Task: estimate the SevenNet-l3i5 (machine-learned potential) result for Ni2GeSi in P21/m.
Answer: formation energy per atom -0.4 eV/atom

Task: estimate the r2SCAN+D3(BJ) result for TeAsCl in P3m1.
Answer: formation energy per atom -0.4 eV/atom

Q: What does HSE06 give for Cs2ThI4Br2 in I4/mmm?
A: The formation energy per atom is -1.8 eV/atom.

Task: estimate the r2SCAN result for HfPtGe in P-62m.
Answer: formation energy per atom -0.9 eV/atom

Q: What does PET-OMAD-S (machine-learned potential) give for GaAlPSb in Cm?
A: The formation energy per atom is -0.3 eV/atom.

Task: estimate the PBEsol result for Hf3TiIn in Cmcm.
Answer: formation energy per atom -0.1 eV/atom

Task: estimate the HSE06 result for W2Mo5 in I4/mmm (remark: doubtful: it includes the strain energy of another functional's geometry).
Answer: formation energy per atom 0.0 eV/atom

Q: What does MACE-MPA-0 (machine-learned potential) give for Ag2Cu3 in R-3m?
A: The formation energy per atom is 0.1 eV/atom.

Task: estimate the r2SCAN result for 3R-ScAgO2.
Answer: formation energy per atom -2.5 eV/atom

Task: estimate the WC result for NbTi2SiC4 in P3m1 (remark: doubtful: it includes the strain energy of another functional's geometry).
Answer: formation energy per atom -0.1 eV/atom

Task: estimate the r2SCAN+D3(BJ)-ATM+SOC result for LiNbOsSn in F-43m (remark: doubtful: it includes the strain energy of another functional's geometry).
Answer: formation energy per atom -0.4 eV/atom

Q: What does PET-OMat-S (machine-learned potential) give for Hf2Mo3Si4 in P21/c?
A: The formation energy per atom is -0.7 eV/atom.

Task: estimate the LDA result for Zr4Ti2NbBi in Amm2 (remark: doubtful: it includes the strain energy of another functional's geometry).
Answer: formation energy per atom 0.0 eV/atom

Task: estimate the PET-OMat-S (machine-learned potential) result for Al2B5N7 in R3m.
Answer: formation energy per atom -1.0 eV/atom

Q: What does HSE06 give for Sr2Ir3CuGa4 in P-4m2?
A: The formation energy per atom is -0.5 eV/atom.

Q: What does rev-vdW-DF2 give for SnZnHg2S4 in P-42m?
A: The formation energy per atom is -0.3 eV/atom.